Calculated properties

At the PBEsol level, a 3-atom Nb cluster on bare Ge(100), with buckled dimers (p(2×2)) (unreacted with the surface) (remark: the same calculation in r2SCAN+rVV10 missed its lab check; may include a change of the surface itself; an atom lies within the surface; the program warned about an electronic state; the flat form isn't level) shows an energy of the non-flat (heaped or upright) geometry referenced to the flat-lying geometry of 0.06 eV.

At the r2SCAN level, an O atom (bonded to 3 In; 3.86 Å from the defect) at interstitial H (charge -1; as a hydroxyl; nearest metals In at 2.5 Å, In at 2.7 Å, In at 2.8 Å, In at 2.9 Å and In at 2.9 Å) in a-In₂O₃ (remark: not checked against measurements; a learned potential made the glass; it may ionize in a larger cell; metals trap two of the electrons, and in HSE06 such forms are almost never as stable as charge +1; includes a lasting rearrangement of the glass; without the cell's charged background, about 0.2 eV higher per unit of positive charge; with the core hole its sign may differ) shows an O 1s BE shift (initial state only) vs. mean O BE of the defect-free film of -0.40 eV and an initial-state oxygen 1s core-electron binding energy minus that of the same atom without the defect of 0.04 eV.